PBEsol on HSE06 geometries gives F on O's site next to Y on Hf's site in monoclinic HfO2 [P21/c] (charge -1, spin 1/2, on the O site with 3 Hf at a mean 2.08 Å, about C1 symmetry, nucleus: Hf with 7 O at 2.04 to 2.24 Å, 3.53 Å from the atom with the most spin) (remark: hardly checked against measurements for such a metal; the orbital term is left out, and may be large; the isotropic part lacks core polarization) an isotropic component of the ¹⁷⁷Hf hyperfine tensor of 11.5 MHz and a ¹⁷⁷Hf dipolar HFC A_dip (A∥ = A_iso + 2A_dip) of -0.37 MHz.